DFT results

Calculations on cubic TiCoCuNi intermetallic (F-43m) with PBEsol+DMFT yield a largest lasting moment of a d shell in the paramagnet of 0.465 μB, a largest instantaneous moment of a d shell of 1.629 μB and a mass enhancement of the quasiparticles of 1.592.

With TPSS, we obtain for tetragonal ScHfP₂ (scandium hafnium phosphide) (P4/mmm) a density of states within about 0.2 eV of the Fermi level of 0.313 states/eV per atom and a mean Fermi velocity of 7.710 10⁵ m/s.

Calculations on LuGe (Cmcm) with HSE yield a volume of 21.3 Å³ per atom.

With DD-r²SCANH, we obtain for BaSiO3 (P212121) (at 3 GPa) a calculated smallest direct gap of 8.487 eV.

Calculations on triclinic C₉H₉ClN₂O₂ (P-1) with r²SCAN+D3(BJ)-ATM (remark: doubtful) yield a mean electron effective mass of 2.90 electron masses.

Calculations on Zr2Au4Cd3 (P-3m1) with PET-MAD-S 1.6 (machine-learned potential) yield a formation energy of -0.39 eV per atom.

With r²SCAN+SOC, we obtain for Lu2Rh5B4 (Fmmm) a calculated band gap of 0.00 eV.

Calculations on tetragonal Ta₅W₄ intermetallic (I4/mmm) with PET-OMat-S (machine-learned potential) yield a bulk modulus of 226 GPa.

With AM05, we obtain for Fe4PtPd (F-43m) (spins parallel) (remark: doubtful) a spin polarisation near the Fermi level of 0.19 %.

Calculations on monoclinic Ti₂MoSiGe₅ (C2) with r²SCAN yield a density of states within about 0.2 eV of the Fermi level of 0.298 states/eV per atom.

With r²SCAN, we obtain for rhombohedral BiGaCl₆ (bismuth gallium chloride) (R-3) a bulk modulus of 30 GPa.

With PET-OMat-S+D3(BJ) (machine-learned potential), we obtain for half-Heusler YNiBi (F-43m) (+1% equibiaxial strain in (001)) a lowest optical phonon at the zone centre (negative if imaginary) of 146.2 cm⁻¹.